First-principles data

a-Be2Y2O5/4H-SiC was studied in r2SCAN with hybrid band edges (remark: a learned potential made the glass; this method failed a lab check: barrier for electrons), where its conduction-edge offset (Be2Y2O5 relative to 4H-SiC) equals 0.983 eV.
the YB2/O-terminated diamond (001) contact was studied in r2SCAN with HSE06 band edges (remark: this method failed its lab check), where its electron injection barrier equals 4.72 eV and its hole injection barrier equals 0.58 eV.
Within r2SCAN with hybrid band edges, a-Tm0.9Ba0.1O1.45/4H-SiC (remark: a learned potential made the glass; this method failed a lab check: barrier for electrons; 4f levels left out) is found to have a conduction-edge offset (Tm0.9Ba0.1O1.45 relative to 4H-SiC) of 0.057 eV.
Within r2SCAN with hybrid band edges, a-Al0.8Si0.2O0.64N0.64/InGaAs2 (remark: a learned potential made the glass; this method failed its lab check) is found to have a conduction-edge offset (Al0.8Si0.2O0.64N0.64 relative to InGaAs2) of 2.698 eV and a valence-edge offset (barrier for holes) of 1.896 eV.
Within r2SCAN with hybrid band edges, a-LaPO4/4H-SiC (remark: a learned potential made the glass; this method failed a lab check: barrier for electrons) is found to have a conduction-edge offset (LaPO4 relative to 4H-SiC) of 2.459 eV.
Within r2SCAN+rVV10 with HSE06 band edges, a fcc Pt (100)/spinel Co3O4 (100) Schottky contact (remark: this method failed a lab check: a barrier's change between two metals on one substrate) is found to have an electron injection barrier of 1.47 eV and a hole injection barrier of 1.74 eV.
Sb(0001) on BaWO4(101) (scheelite structure) was studied in r2SCAN+rVV10 with HSE06 band edges, where its electron injection barrier equals 3.47 eV.
Within r2SCAN+rVV10 with HSE06 band edges, a cubic NiAl (110)/cubic CsCl (110) Schottky contact (remark: this method failed a lab check: a barrier's change between two metals on one substrate) is found to have an electron injection barrier of 3.09 eV and a hole injection barrier of 3.50 eV.